First-principles data

tetragonal (P42/nmc) Hf0.5Zr0.5O2 with Ti on 6.25% of the cation sites, clamped to the polar phase's (001) plane at -1% biaxial strain, in its own lowest orientation, one quasi-random Hf15Zr15Ti2O64 cell; HSE06 on r2SCAN+rVV10 geometries (remark: not checked against measurements); computed VBM–CBM gap (counting any defect levels): 5.15 eV
rutile-type TiO2 with 1 Ge substituted for Ti per 8 formula units, (110) film, 0% epitaxial strain, C2/m structure; DD-PBE0 on r2SCAN+rVV10 geometries (remark: not checked against measurements; for one orientation of the dopants); computed VBM–CBM gap: 3.13 eV
(001)-oriented SrTiO3/BaZrO3 perovskite superlattice, 3 then 1 cation planes per repeat, zero-stress cell, Pc (No. 7); DD-PBE0 on r2SCAN+rVV10 geometries (remark: not checked against measurements); computed VBM–CBM gap: 3.96 eV
Li/V co-substituted AlN in the layered hexagonal phase, kept flat, with cation-site fractions of 16.7% and 16.7%, respectively, stress-free, Al32Li8V8N48 SQS supercell, one configuration; HSE06 on r2SCAN+rVV10 geometries (remark: this method missed its lab check; a structure wasn't relaxed in its final electronic state; an electronic state is unsure; a structure has almost no gap, so the k-mesh may be too coarse); computed VBM–CBM gap (counting any defect levels): 0.82 eV